CrLa$_{2}$O$_{6}$ in I$\bar{4}$2m, #121 was studied in r²SCAN (remark: doubtful: it includes the strain energy of another functional's geometry), where its formation energy equals -3.0 eV atom⁻¹.
ordered NiGe$_{0.125}$Si$_{0.875}$ in Cm, #8 was studied in r²SCAN (remark: doubtful: it includes the strain energy of another functional's geometry), where its formation energy equals -0.4 eV atom⁻¹.